Computed values

According to HSE06 hybrid DFT, P on Si's site near the interface of Si4O5N2 on Si(001) (1.6 Å into the amorphous Si4O5N2 from interface 2, at a site bonded to 1 N + 3 O) (remark: one site in one model; one charge is only metastable; includes a wider rearrangement of the stack; this method missed its lab check) has a defect level for the vertical transition from charge -1 to 0, measured from the silicon valence band edge of 1.08 eV, an E_relax after vertical transition (-1 → 0) of 0.30 eV and a ΔQ between the relaxed geometries of charge states 0 and -1 of 2.4 amu^½ Å.

According to transition-state theory with Eckart tunneling on ωB97M-V//ωB97X-D3(BJ), the gas-phase abstraction Rh(EtCp)(chd) + CH3 → Rh(cyclo[CH2CHCHCHCHCH])(EtCp) + CH4 (chd: 1,3-cyclohexadiene) (remark: not checked against measurements) has a log10 P_rxn (per collision, T = 100 °C, high-pressure limit) of -8.1, a log10 P_rxn (per collision, T = 200 °C, high-pressure limit) of -7.4, a log10 P_rxn (per collision, T = 300 °C, high-pressure limit) of -6.9 and a log10 P_rxn (per collision, T = 400 °C, high-pressure limit) of -6.5.

According to HSE06 on r2SCAN geometries, an O atom (bonded to 1 In and 2 Zn; 2.96 Å from the defect) at interstitial H (charge +1; as a hydroxyl; nearest metals Zn at 2.5 Å, Zn at 2.6 Å, Zn at 2.6 Å, In at 2.6 Å and In at 2.8 Å) in amorphous In-Zn-O with In:Zn = 1:1 (remark: such values missed their lab check; a learned potential made the glass) has a ¹⁷O quadrupolar coupling constant C_Q of 4.49 MHz.

According to a collision-limit estimate on ωB97M-V//PBE0-D3(BJ), the gas-phase reaction [AlMe2Et]2 → 2 AlMe2Et (remark: not checked against measurements) has a log₁₀ of the upper-bound high-pressure-limit rate coefficient in s⁻¹ at 200 °C of 11.8.

According to LAK on r2SCAN geometries, an O atom (bonded to 1 In and 2 Ga at 1.83 to 2.11 Å) in In-Ga-Zn oxide (amorphous, 3:2:1 metal atomic ratio) (quenched, defect-free, sample ID 8) (remark: such values missed their lab check; a learned potential made the glass) has a ¹⁷O quadrupolar coupling constant C_Q of 5.12 MHz.

According to binary-encounter-Bethe (BEB) theory on G0W0 levels//ωB97X-D3(BJ), gaseous InMe3(CO) (name: carbonyltrimethylindium) (remark: not checked against measurements) has a total electron-impact ionization cross section Q_ion(10 eV) of 0.309 Å², a total electron-impact ionization cross section Q_ion(12 eV) of 0.983 Å², a total electron-impact ionization cross section Q_ion(15 eV) of 2.75 Å², a total electron-impact ionization cross section Q_ion(20 eV) of 6.46 Å², a total electron-impact ionization cross section Q_ion(30 eV) of 12.0 Å² and a total electron-impact ionization cross section Q_ion(50 eV) of 16.6 Å².

At the r2SCAN meta-GGA level, N on O's site next to Sn on In's site in bixbyite In2O3 (space group Ia-3) (in its lowest form at each charge) (remark: not checked against measurements) shows a relaxation volume in charge state 0 of -0.2 Å³, a minimum dE_f/dε over defect orientations for biaxial tensile strain in the (001) plane, charge state 0 of 0 meV/%, a (dE_f/dε_∥)_max over orientations, (001) biaxial strain, tension positive, q = 0 of 3 meV/%, a strain derivative of the defect formation energy for uniaxial stress along [110] (tensile strain positive), charge state 0, minimum over defect orientations of -6 meV/% and a rate of change of the formation energy with uniaxial-stress tensile strain along [110], q = 0, highest value over orientations of 6 meV/%.

At the HISS level, a Ga dangling bond (backed by three N) with Mg in place of the Ga near the interface of SiO2 on the polar faces of GaN (0.6 Å into the GaN from interface 1, the Ga face, (0001), of GaN against SiO2) (remark: one site in one model; shallow levels aren't counted) shows a stable charge state across the GaN band gap of 0.00 e.

At the r2SCAN meta-GGA level, beryllium-doped Hf0.5Zr0.5O2 in the polar Pca2_1 phase, Be on 3.12% of cation sites with compensating V_O on 1.56% of O sites ((001) film, -2% biaxial strain, Zr16Hf15BeO63 SQS cell, homogeneous polarization switching via Pbcm with O crossing the cation planes) (remark: the same calculation in r2SCAN+rVV10 missed its lab check; real films switch at far lower fields) shows an intrinsic coercive field from the maximum slope of the switching path, forward of 16.8 MV/cm and an intrinsic coercive field from the maximum slope of the switching path, backward of 17.7 MV/cm.

At the DD-PBE0 on HSE06 geometries level, a gold–chromium defect pair (Au_{Si}–Cr_{i}) in diamond cubic Si (space group Fd-3m, cubic) (charge -1, spin 2, about Cs symmetry, nucleus: Si with 4 Si at 2.32 to 2.42 Å and 1 Cr at 2.51 Å, 2.51 Å from the atom with the most spin) (remark: sensitive to the k-mesh) shows a N↑ − N↓ in the atom's Voronoi cell of 0.093 electrons.

At the r2SCAN+rVV10 level, the band of the symmetric Mo-N stretch of N bonded to two C and two Mo (mixed with the motion of the slab's own bonds; one mode per cell) at the reacting site before the step NMe2* → NMe* + CH3* (earlier: NMe2 is adsorbed alone) on clean (110) surface of molybdenum (cell area 1.1 nm²) (remark: not checked against measurements) shows an IR intensity per cell with the field normal to the surface of 2.0 km/mol.

According to PBE0-D3(BJ)//ωB97X-D3(BJ), gaseous Fe(CO)4(N2) (name: tetracarbonyl(dinitrogen)iron) (remark: not checked against measurements; the double hybrid and the other functionals disagree) has an ionization energy without geometry relaxation of 8.15 eV, an IE_ad of 7.30 eV, a vertical EA of 0.45 eV and an EA (adiabatic, anion made up of loosely associated fragments) of 1.78 eV.

At the TASK on r2SCAN+rVV10 geometries level, Hf-substituted 2H-MoTe2 (P63/mmc, 4.17% of Mo replaced, N_Hf = 5.4×10²⁰ cm⁻³) (bulk layered crystal, periodic neutral dopants, undoped r2SCAN+rVV10 lattice, site symmetry mm2, no SOC) (remark: not checked against measurements; another form is close in energy, and other methods may prefer it) shows a calculated average position of the spin-majority impurity-derived gap band with respect to the valence band top of 0.73 eV, a calculated energy of the in-gap impurity band bottom in the majority-spin channel with respect to the valence band edge of 0.55 eV, a calculated upper edge of the majority-spin impurity band in the gap, measured from the valence band maximum of 0.82 eV, an in-gap impurity band filling (majority spin) of 0.0 %, a degree of localisation on Hf of the majority-spin impurity band in the gap of 1 % and a percentage of the dopant-induced majority-spin band in the gap residing on the atoms next to hafnium of 7 %.

According to transition-state theory on r2SCAN+rVV10, the reaction Ge-Ge + HF → Ge-F + H-Ge of one molecule with one Ge-Ge bond in non-crystalline GeSe (at one 2.5 Å bond picked for a low product, with the attacked Ge bonded to 3 Se and 1 Ge, and the leaving Ge to 4 Ge at angles of 82°, 107° and 112° to the bond) (remark: not checked against measurements; a learned potential made the glass; no tunnelling or back reaction) has a log10(A/s⁻¹) at 900 °C (ZPE term included in A) of 13.5.

At the r2SCAN+rVV10 level, a shorted capacitor of tetragonal (P4mm) PbTiO3 (001) between Cr(001) electrodes (16 cation planes thick, ending in TiO2 below and PbO above, bcc Cr strained to fit the film, abrupt single-domain model, polarized away from the top interface) (remark: the same calculation in HSE06 missed its lab check; sensitive to the k-mesh; carriers spilled into the film in r2SCAN+rVV10, so barriers and fields reflect a pinned band edge, not the interface) shows an electron SBH at the interface on the tail side of the polarization vector of -0.10 eV, an n-type Schottky barrier with polarisation pointing towards the interface of -0.17 eV, a hole barrier Φh at the interface with negative bound polarization charge of 2.12 eV and a Φp (P pointing toward the interface) of 2.19 eV.

At the r2SCAN + T-matrix and Boltzmann transport level, Re on Si's site in 4H-SiC (space group P63mc) (4H polytype, hexagonal (h) Si site, charge +1, 2 unpaired electrons, no free-carrier scattering, 1e20 defects/cm³) (remark: this method missed its lab check on dopants that give free carriers; the defect's scattering is probably a little low; leaves out scattering by the defect's spin or reorientation) shows an average inverse relaxation time for phonon-defect scattering at 2 THz (force-constant change ΔK only) of 0.081 ns⁻¹, an average inverse relaxation time for phonon-defect scattering at 3 THz (force-constant change ΔK only) of 0.42 ns⁻¹, an average inverse relaxation time for phonon-defect scattering at 4 THz (force-constant change ΔK only) of 1.4 ns⁻¹, an average inverse relaxation time for phonon-defect scattering at 6 THz (force-constant change ΔK only) of 8.6 ns⁻¹, an average inverse relaxation time for phonon-defect scattering at 8 THz (force-constant change ΔK only) of 66 ns⁻¹ and an average inverse relaxation time for phonon-defect scattering at 12 THz (force-constant change ΔK only) of 43 ns⁻¹.

According to LC-ωPBE-D3(BJ)/SMD//B3LYP-D4 with no outer waters, the aqueous conversion of [Ce(C6H6O7)(H2O)6]⁺ (capped square antiprismatic, doublet, ligand bound by 1 alcohol OH and 2 carboxyl O, protonated at carboxyl O and coordinated alcohol O) to [Ce(C6H6O7)(H2O)5]⁺ (dodecahedral, doublet, ligand bound by 1 alcohol OH and 2 carboxyl O, protonated at carboxyl O and coordinated alcohol O) (balanced by liquid water; ligand, in any protonation state: citrate) (remark: not checked against measurements) has a standard Gibbs energy change at 25 °C of -6.8 kJ mol⁻¹.

According to HSE06 hybrid DFT, the silver interstitial (Ag_{i}) in rhombohedral LaAlO3 (space group R-3c, rhombohedral) (remark: a further charge may be stable; a lower state may be missing; this method missed its lab check) has a highest stable charge q of 3 e.

At the r2SCAN on r2SCAN+rVV10 geometries level, the reaction Si-O + HCl → Si-Cl + H-O of one molecule with one Si-O bond in amorphous SiOCN with 11% H (modelled as Si40O40N18C10H14) (lowest found in a search over such bonds) (remark: barely checked against measurements; the glass is a bond-switching model; probably about 0.2 eV too low, to judge by coupled cluster on molecules) shows a TS energy (relative to the isolated molecule and bare glass) of 0.65 eV.

At the PBEsol at r2SCAN's lattice level, a carbon–lanthanum defect pair (C_{Al}–La_{Al}) in α-Al2O3 (space group R-3c, rhombohedral) (charge 0, C1 symmetry, local vibrational mode: the 2nd highest of 3) (remark: its lab check passed, but had no case like this) shows a harmonic vibrational wavenumber of 1141 cm⁻¹.

At the RPBE on rescaled rev-vdW-DF2 geometries level, outward migration of fluorine at the Si/Ti-terminated (210) surface of TiSi (axes b < c < a, 1.0 F atoms/nm², from its most stable site up to 2.15 Å deep to that on the surface) (remark: not checked against measurements; a host atom moved far off its site) shows a ZPE-uncorrected overall barrier of 0.37 eV.

According to TASK, interstitial C near the SiO2/4H-SiC interfaces on both polar faces (model 3) (a-SiO2 on 4H-SiC(000-1) (carbon face), 0.6 Å from interface 2 into the amorphous layer, 1 C + 1 O neighbours for q = +2, 1 C + 1 H + 1 O + 1 Si neighbours for q = -2) (remark: one site in one model; includes a wider rearrangement of the stack; the defect moves or rebonds away from this site; a charge may be bound only by the small cell; the same calculation in HSE06 missed its lab check) has a defect effective U parameter centered on charge state -1 of -0.80 eV.

At the HSE06 hybrid DFT level, a magnesium–hydrogen defect pair (Mg_{Ti}–H_{i}) in anatase TiO2 (space group I41/amd, tetragonal) (charge 0, spin 1/2, about Cs symmetry, nucleus: H with 1 O at 0.97 Å, part of the defect, 4.58 Å from the atom with the most spin) (remark: this charge is never the stable one) shows a smallest-magnitude principal value of the ¹H hyperfine tensor of -0.69 MHz, an intermediate-magnitude principal value of the ¹H hyperfine tensor of -0.76 MHz and a strongest principal component of the ¹H hyperfine interaction of 1.43 MHz.

According to harmonic transition-state theory on rev-vdW-DF2, the step O3* → O2* + O* on TMM-precovered Ru(10-15) (2.2 TMM/nm²) (1.35 nm² cell, tmm: trimethylenemethane) (remark: this method missed its lab check on clean surfaces' barriers; the layer has a lower arrangement that the search missed; the layer rearranges into a higher form than its reference, and a lower one may exist; the search may have missed a lower arrangement of the layer; the barrier may be far too high, as the top wasn't joined to the reactant; any barrier to entering the layer is left out; no saddle, as the path falls straight to the products; further bonds break past the saddle) has a log₁₀ of the reaction probability per gas-surface collision at 300 °C, without blocking by the layer of 0.0.